Computed values

formula	symmetry	method	result
tetragonal CdLiRbSe2	I-4m2	r²SCAN	harmonic mean of the directional hole effective masses 0.646 m_e
CuAgZnGeS4	I-4	PBEsol+D3(BJ)	calculated E_gap 0.4 eV
tetragonal Er2InOSc	P4/mmm	GGA-PBEsol	magnetic moment per atom 0.9 μ_B/atom
Li3O	P-31m	HSE	calculated E_gap 0.0 eV